DFT results

r2SCAN meta-GGA predicts that HfMg4Sc5 (space group P4/mmm) has a shear elastic modulus of 30.3 GPa, a Young's modulus E of 76.8 GPa, a ν of 0.27, a calculated density of 3.55 g/cm³, a B of 54.8 GPa and a universal anisotropic index of 3.6. r2SCAN meta-GGA gives Sr4InGa2 (space group R-3m) a magnitude of CQ(Ga) of 3.17 MHz and a highest NQR transition frequency for Ga of 1.58 MHz.